[r2SCAN] cubic IrNTi₃ (space group Pm3̄m, #221): bulk modulus = 226 GPa
[PBEsol] CsNa2Sb (space group R-3m): bulk modulus = 11 GPa
[SG4] monoclinic Au₂In₂S₃Te (space group C2, #5): bulk modulus = 29 GPa
[SevenNet-0 (machine-learned potential)] Lu3InO6 (space group R-3): bulk modulus = 147 GPa
[optPBE-vdW] tetragonal LaSe₄V (space group I4₁/a, #88): bulk modulus = 51 GPa
[PBEsol] rhombohedral Au₂PdY₄Zn (space group R3̄m, #166), same cell size and shape as Y₄PdCu₂Zn: bulk modulus = 113 GPa
[PET-OMat-S (machine-learned potential)] rhombohedral Al₃NiPt₂ (space group R3m, #160): bulk modulus = 132 GPa
[PET-MAD-S 1.6 (machine-learned potential)] monoclinic Ag₃Al₅ (space group Cm, #8): bulk modulus = 90 GPa
[PET-OMat-S (machine-learned potential)] cubic CuFe₃O (space group Pm3̄m, #221): bulk modulus = 85 GPa
[PBEsol] monoclinic Cu₅S (space group C2/m, #12): bulk modulus = 141 GPa
[GAM] cubic CoNiTiZn (space group F4̄3m, #216): bulk modulus = 145 GPa
[PET-OMat-S (machine-learned potential)] triclinic Ni₂O₁₀P₂U (space group P1̄, #2): bulk modulus = 95 GPa